DFT results

r2SCAN predicts that Pr2Co2Al (space group Immm) has an average atomic basin volume of praseodymium from Bader analysis of 22.4 Å^3, an average atomic basin volume of cobalt from Bader analysis of 21.2 Å^3 and an average atomic basin volume of aluminum from Bader analysis of 17.7 Å^3. r2SCAN gives Ta2V3B2 (space group C2/m) an ε2^inter(3 eV) of 20 and an ε2^inter(5 eV) of 12. r²SCAN shifted to the HSE06 gap gives SrSnTa2O7 (space group #119) a theoretical onset–gap separation (E_onset − E_gap) of 2.02 eV, an energy at which direct absorption first reaches 10 per micrometre of 3.91 eV, a 589 nm absorption coefficient due to k-conserving transitions of 0.00 per μm and a photovoltaic efficiency limit of a 0.5 μm film from direct optical transitions of 0.6 %. r²SCAN+rVV10 predicts that Tl3PuS3 (space group #11) has a hole mass along the b-axis of 0.38 m0 and a mh* (2° from a) of 14 m0. r2SCAN gives Cu2AgAu2Al2 (space group #12) a C11 of 210 GPa, a C12 of 126 GPa, a C13 of 104 GPa, a C22 of 141 GPa, a C23 of 115 GPa and a C33 of 149 GPa. r2SCAN predicts that Zr2Ti2SbAs (space group #107) has a volume per atom of 19.1 Å3/atom. HSE06 predicts that AlPS4 (space group #23) has a theoretical smallest direct band-gap energy Eg,dir of 3.75 eV and a bandgap calculated with spin–orbit coupling (SOC) of 3.55 eV. r²SCAN+U predicts that Li4Ni3Cr3Te2O16 (space group #8) has a DOS(EF) of 0.15 per eV per atom. r²SCAN shifted to the HSE06 gap gives AgBePO4 (space group #82) an energy at which direct absorption first reaches 1 per micrometre of 5.43 eV, a theoretical onset–gap separation (E_onset − E_gap) of 0.87 eV, an energy at which direct absorption first reaches 10 per micrometre of 7.79 eV, a 589 nm absorption coefficient due to k-conserving transitions of 0.00 per μm and a photovoltaic efficiency limit of a 0.5 μm film from direct optical transitions of 0.0 %. r2SCAN gives Au2PdAl (space group #123) a spectral reflectance R(λ) at 450 nm of 49 %, a spectral reflectance R(λ) at 550 nm of 49 %, a spectral reflectance R(λ) at 633 nm of 50 % and a spectral reflectance R(λ) at 650 nm of 51 %. r²SCAN+rVV10 predicts that BaYCl5 (space group #15) has an energy separation between the two highest valence bands of 0.00 eV. r2SCAN gives Sc8Ge3PTe4 (space group #166) a DOS(EF) of 0.21 per eV per atom. HSE06 gives Tm2O2(CN2) (space group P-3m1) (remark: 4f levels left out) a theoretical band-gap energy of 5.27 eV. r2SCAN gives La2MgAu3Sn4 (space group #115) a Re(ε) at 633 nm of 2.4 and an optical dielectric constant (imaginary part, 633 nm) of 23. r2SCAN gives Ir3S4 (space group #12) a total DOS at the Fermi energy calculated with SOC of 0.18 per eV per atom and an atomisation energy per atom including spin-orbit effects of 4.88 eV atom⁻¹. HSE06 predicts that K2LiGeCl5 (space group #36) has a theoretical smallest direct band-gap energy Eg,dir of 3.86 eV and a bandgap calculated with spin–orbit coupling (SOC) of 3.85 eV. r2SCAN gives NaLiTlF5 (space group C2/c) an average atomic basin volume of sodium from Bader analysis of 9.5 Å^3, an average atomic basin volume of lithium from Bader analysis of 3.0 Å^3, an average atomic basin volume of thallium from Bader analysis of 15.1 Å^3 and an average atomic basin volume of fluorine from Bader analysis of 17.5 Å^3. r2SCAN gives Mg3Zn7Al2 (space group #166) an energy width ΔE of the hyperbolic window of 0.00 eV and an absorptive part ε2 of the interband dielectric function averaged from 800 to 2500 nm of 84. r2SCAN gives AgS2 (space group #9) an average atomic basin volume of silver from Bader analysis of 21.2 Å^3 and an average atomic basin volume of sulfur from Bader analysis of 21.9 Å^3. r²SCAN+rVV10 predicts that Ag2PbIrCl8 (space group #10) has an on-site magnetic moment m_Ag of 0.10 μ_B and an on-site magnetic moment m_Ir of 0.22 μ_B. r2SCAN predicts that MgNiIn (space group Fddd) has a bulk resistivity times mean free path along the axis where the product is largest of 31.2 ×10⁻¹⁶ Ω m². r2SCAN gives Sr2Pd9Al16 (space group #71) an ωp of 4.28 eV, a root-mean-square Fermi velocity of 6.23 ×10⁵ m/s, an electrical resistivity times electron MFP of 18.3 ×10⁻¹⁶ Ω m², a lowest Drude plasma frequency of 2.38 eV, a highest plasma frequency ωp in any direction of 6.06 eV and a ρ0λ along the best axis of 9.86 ×10⁻¹⁶ Ω m². r2SCAN predicts that NaLi2Ba3H9 (space group #164) has a formation energy from the elements of -0.57 eV atom⁻¹. r2SCAN gives MoFeSb (space group #216) an unscreened plasma energy of the conduction electrons of 2.55 eV, a ħω of the lowest plasmon of 19.95 eV, a solar absorptance of an opaque sample of 47 %, a light transmittance τv of a 10 nm layer of 19 % and an absorptive part ε2 of the interband dielectric function averaged from 800 to 2500 nm of 15. HSE06 gives Ra3SeS2 (space group #164) a theoretical band-gap energy of 3.15 eV. r²SCAN+U gives Pb2ZnNpO6 (space group P21/c) a lead 6s occupation number per atom of 1.9, a VBM-referenced center of mass of the occupied Pb 6s partial DOS of -5.78 eV, a lead 6p occupation number per atom of 0.8, a VBM-referenced center of mass of the occupied Pb 6p partial DOS of -3.40 eV, a zinc 3d occupation number per atom of 9.9 and a VBM-referenced center of mass of the occupied Zn 3d partial DOS of -4.89 eV. r2SCAN gives Zr2PdCu3In2 (space group P-4m2) a volume per atom of 16.7 Å3/atom. r2SCAN predicts that ErCd3 (space group #63) has a spectral reflectance R(λ) at 450 nm of 54 %, a spectral reflectance R(λ) at 550 nm of 59 %, a spectral reflectance R(λ) at 633 nm of 61 % and a spectral reflectance R(λ) at 650 nm of 62 %. r²SCAN+U+rVV10 predicts that C8H8Cu3Na2O16 (space group #2) has a theoretical band-gap energy of 1.73 eV. r2SCAN predicts that Gd2HfN3 (space group P-3m1) has a Re(ε) at 633 nm of 0.61 and an optical dielectric constant (imaginary part, 633 nm) of 1.1. r2SCAN gives Ti3WIr2 (space group #123) an ε2^inter(0.5 eV) of 57, an ε2^inter(0.75 eV) of 49, an ε2^inter(1 eV) of 43, an ε2^inter(1.25 eV) of 41, an ε2^inter(1.5 eV) of 45 and an ε2^inter(2 eV) of 27. r2SCAN gives Ba5H(BO3)3 (space group #20) an energy above the ground-state hull of 0.0 meV per atom, a cohesive energy of the solid of 6.00 eV atom⁻¹ and a ρ_calc of 4.81 g cm⁻³.